Computed values

| Compound | System | Method | Remark | Result |
|---|---|---|---|---|
| OH-terminated α-cristobalite SiO2(101) with 4.9 OH nm⁻² as single silanols | reaction Ga-O-H* + ZrCl4 → Ga-O-ZrCl3* + HCl (next cycle's ligand exchange; following O-H* + GaMe3 → O-GaMe2* + CH4 and then O-GaMe2* + H2O → O-GaMe(OH)* + CH4 and then O-GaMe(OH)* + H2O → O-Ga(OH)2* + CH4; the grafted Ga is bonded to one O and one OH of the surface), simulation cell of area 1.63 nm² | r2SCAN+rVV10 | the starting surface has a lower form; so low a frequency is only rough | lower bound on the magnitude of the unstable-mode frequency at the transition state 106 cm^-1 |
| bare GaSb(110) | etch step *GaCl + HCl(g) → *GaCl-Cl + H (on 1 Sb) (HCl splitting its H-Cl bond; once the site has reacted with 1 HCl), 1.58 nm² cell | r2SCAN+rVV10 | the saddle covers only a later part of the step; so low a frequency is only rough | lower bound on the wavenumber of the unstable (imaginary) mode at the TS 184 cm^-1 |
| (110) surface of germanium with every outermost atom terminated by a single hydrogen atom | etch step (*Ge)(*GeH)GeCl2 → the surface without it + GeCl2(g) (GeCl2 leaving; once the site has reacted with 1 HCl), in-plane cell area of 1.36 nm² | r2SCAN+rVV10 | so low a frequency is only rough | lower bound on the wavenumber of the unstable (imaginary) mode at the TS 108 cm^-1 |
| OH-terminated amorphous InGaZnO4 (6.9 OH nm⁻²) | reaction O-H* + SiMe3(NHSiMe3) → O-SiMe3* + SiMe3(NH2) (first ligand exchange), simulation cell of area 1.16 nm² | r2SCAN+rVV10 | one patch of a glass that a learned potential made; so low a frequency is only rough | lower bound on the magnitude of the unstable-mode frequency at the transition state 83 cm^-1 |
| Si0.5Ge0.5(100)-2×1 with one H saturating the dangling bond of each dimer atom | etch step (*Ge)2(*SiH)Ge• + CCl4(g) → (*Ge)2(*SiH)GeCl + CCl3(g) (the dangling bond taking Cl from CCl4), in-plane cell area of 1.22 nm² | r2SCAN+rVV10 | one random arrangement of the alloy; so low a frequency is only rough | lower bound on the wavenumber of the unstable (imaginary) mode at the TS 91 cm^-1 |
| H/Si(100)-(2×1) with one H at each end of every dimer | reaction Si-H* + B(OiPr)3 → Si-B(OiPr)2* + iPrOH (ligand exchange on a hydrogen-ended surface), simulation cell of area 1.18 nm² | r2SCAN+rVV10 | so low a frequency is only rough | lower bound on the magnitude of the unstable-mode frequency at the transition state 152 cm^-1 |